DFT results

At the hybrid DFT (HSE06) level, C on O's site next to Ge on Zr's site in monoclinic ZrO2 (P21/c) (remark: the host may rearrange around C_O–Ge_Zr(+6); C_O–Ge_Zr(+6) may not be converged) shows a transition level (6+/4+) above Ev of 1.77 eV and a transition level (6+/4+) below Ec of 3.43 eV.